Computed values

tetragonal Pd3RhNi4As2P2 (I4mm) by PET-OMat-S (machine-learned potential) => bulk modulus K 164 GPa
Ti4Pd4Zn (I4/mmm) by PET-OMat-S (machine-learned potential) => bulk modulus K 134 GPa
monoclinic Mo2WMn6Si3 (C2/m) by HSE => bulk modulus K 290 GPa
cubic Ti12Zn3Sn (Im-3m) by MACE-MPA-0 (machine-learned potential) => bulk modulus K 99 GPa
tetragonal LuSc3Ni2Ga2 (I4mm) by SevenNet-0 (machine-learned potential) => bulk modulus K 84 GPa
orthorhombic TaMoSe3Te (Pmm2) by rVV10 => bulk modulus K 43 GPa
tetragonal HfAg8 (I4/mmm) by MACE-MPA-0 (machine-learned potential) => bulk modulus K 90 GPa
monoclinic Cs2Ga2As2O (C2/m) by GGA-PBEsol => bulk modulus K 30 GPa
TiPSe (Immm) by GGA-PBEsol => bulk modulus K 125 GPa
tetragonal Mn3Ni2 (P4/mmm) by GGA-PBEsol (remark: doubtful) => bulk modulus K 170 GPa
monoclinic Al2Ga2NPAs2 (C2) by GGA-PBEsol => bulk modulus K 93 GPa
cubic CuIn2 (Fm-3m) by r²SCAN => bulk modulus K 69 GPa
cubic HfCrRuAl (F-43m) by r²SCAN => bulk modulus K 169 GPa
tetragonal MgCu2I4 (I-42m) by HSE => bulk modulus K 20 GPa
tetragonal ZnCuO2 (P4/mmm) by SevenNet-l3i5 (machine-learned potential) => bulk modulus K 168 GPa
SnNi2S3 (P-3m1) by GGA-PBEsol => bulk modulus K 70 GPa